First-principles data

optB86b-vdW predicts that a substitutional In impurity at the Zn site (In_Zn) (3-fold site) in rhombohedral WZn₂MgO₆ [R3] (1/8 substitution) (remark: doubtful: the moment doesn't fit the electron count, so bands are partly filled on this k-mesh) has a net spin moment of the cell of 0.846 μB and a largest spin moment on one atom of 0.215 μB. PBEsol+SOC predicts that a neutral missing N atom (v_N) in triclinic ordered Hg₀.₅Zn₀.₅C₂N₂Se₂ [P1] (28-atom host supercell) has a net spin moment of the cell of 0.999 μB, a largest spin moment on one atom of 0.322 μB and a largest orbital moment on one atom, in size of 0.002 μB.